Calculated properties

crystal  case  method  remark  ΔE_onset (O K-edge XAS, relative to the same atom without the defect) [eV]  defect-induced shift of the same atom's O K-edge absorption centroid [eV]
a-InGaZnO₄  O atom (neighbours Ga at 1.84 Å (which has 4 O), Zn at 2.02 Å (4 O), In at 2.11 Å (5 O); 3.22 Å from the defect) at an O vacancy (charge +2; the missing O was bonded to 4 Zn; nearest metals Zn at 2.3 Å, Zn at 2.4 Å, Zn at 2.4 Å, Zn at 3.3 Å and Zn at 3.4 Å)  r2SCAN with a full core hole  such values missed their lab check; a learned potential made the glass  -0.90  0.09
amorphous GaZnO_x (Ga/Zn = 1/2)  O atom (neighbours Ga at 1.82 Å (which has 4 O), Ga at 1.89 Å (4 O), Ga at 1.91 Å (4 O); 2.5 Å from the defect) at an O vacancy (charge +2; the missing O was bonded to 2 Ga and 2 Zn; nearest metals Zn at 2.1 Å, Ga at 2.2 Å, Ga at 2.5 Å, Zn at 2.6 Å and Zn at 3.1 Å)  r2SCAN with a full core hole  such values missed their lab check; a learned potential made the glass; includes a lasting rearrangement of the glass  0.21  -0.05